First-principles data

Within r2SCAN+rVV10, monoclinic Cr2SnTe5 in #11 is found to have a density of 6.59 g/cm³, an energy above competing phases of 70 meV/atom, a cohesive energy of 3.23 eV/atom and a states at Fermi level of 0.16 per eV per atom.
Within DFT-HSE06, orthorhombic IrSiP in #31 is found to have a calculated least direct gap of 1.15 eV and a calculated band gap with spin-orbit coupling of 0.43 eV.